LDA gives TaGeC2 (space group P3m1) (P3m1 order with 25% unlike pairs) an E_f of 0.30 eV atom⁻¹.